Simulation summary

1. Ta2Nb2C3(11-20) surface (space group R3m, #160), film thickness 7.8 Å: PBEsol average nearest-neighbor distance 2.100 angstrom, extent of the slab's atomic coordinates along the surface normal 6.212 angstrom, min. internuclear distance 2.010 angstrom
2. Na4CuPdF8 (space group P-1, #2): r²SCAN formation energy -2.40 eV per atom
3. B8 magnesium telluride(10-10) surface, film thickness 18.3 Å: HSEsol theoretical Eg 1.77 eV [experiment: bulk MgTe (zincblende, F-43m): band gap 3.4 eV (direct, low temperature)]
4. RuCuAl4(100) surface (space group I422, #97), film thickness 5.9 Å: LDA work function φ 4.05 eV
5. PdNi(11-20) surface (space group P-6m2, #187), film thickness 6.8 Å: PBE work function φ 4.58 eV
6. ordered LiTa0.5Nb0.5O3 (space group R-3, #148): vdW-DF-C09 CBM effective mass 0.60 m_0
7. ordered Si0.75Ge0.25 (space group P-4m2, #115): GFN1-xTB (tight binding) average volume per atom 22.6 Å³ per atom
8. ordered InGa0.5Al0.5O3 (space group P-6m2, #187), neutral V(O) (next to 1 Al), 30-atom supercell: PBEsol max. displacement of host atoms 0.166 angstrom
9. NiCuAl (space group P3m1, #156): r²SCAN N(E) within ~0.2 eV of EF 0.425 states/eV per atom
10. rutile vanadium dioxide(100) surface, film thickness 4.6 Å: PBE average nearest-neighbor distance 1.803 angstrom, extent of the slab's atomic coordinates along the surface normal 4.196 angstrom, min. internuclear distance 1.799 angstrom
11. ZrSiO4 (space group Imm2), Sb substituting for Zr, under -1.5% of biaxial strain in the (110) plane (on the ordered crystal's own axes), 25% Sb: PBEsol cell parameter a 5.742 angstrom, lattice parameter b 5.874 angstrom, unit-cell parameter c 8.120 angstrom, average distance from the dopant site to its 4 nearest neighbors 1.965 angstrom, ΔV_atom/V_atom -1.207 %
12. Na3OCl (space group Pm-3m), neutral Li interstitial, 40-atom cell, from the pure elements: LDA energy of formation 1.53 eV
13. ZrSi2N4 (space group Pm, #6), O(N) (site 3 of 8), 12.5% O doping: PBE cell parameter a 7.868 angstrom, lattice parameter b 3.030 angstrom, unit-cell parameter c 7.844 angstrom, mean nearest-neighbor distance dNN of the dopant site 1.630 angstrom, ΔV_atom/V_atom -1.023 %
14. ordered Hf0.5Zr0.5O2(010) surface (space group Cmmm, #65), film thickness 3.5 Å: WC work function φ 5.43 eV
15. In3GaP4 (space group Amm2), Sn substituting for In (site 2 of 2), 1 in 12: PBEsol (remark: doubtful) energy of substitution 0.87 eV
16. monoclinic indium monoselenide, 2D slab, 4L: PBE+D3(BJ) VBM depth below vacuum 5.42 eV
17. LaB5C (space group P4mm, #99), neutral V(La), 56-atom supercell, referenced to the pure elements: PBEsol (remark: doubtful: it includes the strain energy of another functional's geometry) energy of formation 2.30 eV
18. Li3TlTe3 (space group Pm-3m, #221), Mg(Tl), 1 out of 8: optB88-vdW (remark: doubtful) N(E) within ~0.4 eV of EF 0.422 states/eV per atom
19. CdZn2O3 (space group P63mc, #186): r²SCAN theoretical widest DOS gap near the Fermi level EF 0.512 eV, theoretical HOMO-LUMO gap 0.512 eV
20. B2 CoFe (space group Pm-3m), neutral Co vacancy, 32-atom cell, Co-rich: PET-OMat-S (machine-learned potential) energy of formation 1.62 eV
21. ordered Ge0.5Si2.5N4 (space group I-4, #82), B(Si) (site 1 of 2), 1 out of 10: PBE total magnetization of the cell 1 μB, highest spin magnetic moment among all atomic sites 0.134 μB
22. InGaAl4P4As2 (space group C2, #5): SCAN (remark: doubtful: it includes the strain energy of another functional's geometry) formation energy -0.59 eV per atom
23. tantalum disilicide(001) surface (space group I4/mmm, #139), film thickness 12.2 Å: r²SCAN N(E) within ~0.2 eV of EF 0.311 states/eV per atom
24. ordered Mg0.5Zn0.5Se(11-20) surface (space group P3m1, #156), film thickness 8.2 Å: PBEsol surface energy σ 0.39 J m⁻²